non-crystalline InGaZnO4, Ga atom (bonded to 4 O; 3.54 Å from the defect) at an O vacancy holding two H (charge +2; as one H on metal and a hydroxyl; the missing O was bonded to 2 Ga and 1 Zn; nearest metals Ga at 1.8 Å, Ga at 1.9 Å, Zn at 2.5 Å, Zn at 3.9 Å and Ga at 3.9 Å); r²SCAN (remark: such values missed their lab check; a learned potential made the glass); quadrupole coupling C_Q of ⁷¹Ga -8.6 MHz; field-gradient asymmetry η 0.41
β-Si3N4(0001) substrate with reactive-site densities of 6.0 NH2/nm² and 6.0 NH/nm², reaction N-Hf(NEtMe)3* + NH3 + NH3 → N-Hf(NH2)(NEtMe)2* + HNEtMe + NH3 (co-reactant's ligand exchange; following N-H* + Hf(NEtMe)4 → N-Hf(NEtMe)3* + HNEtMe; the grafted Hf is bonded to one NH and one NH2 of the surface), 1.50 nm² surface cell; r2SCAN+rVV10; H-N distance at the transition state (a bond that the reaction forms, shorter of two) 1.12 Å; H-N distance at the transition state (a bond that the reaction forms, longer of two) 1.44 Å; Hf-N distance at the transition state (a bond that the reaction forms) 2.27 Å; N-H distance at the transition state (a bond that the reaction breaks, shorter of two) 1.18 Å; N-H distance at the transition state (a bond that the reaction breaks, longer of two) 1.56 Å; Hf-N distance at the transition state (a bond that the reaction breaks) 2.30 Å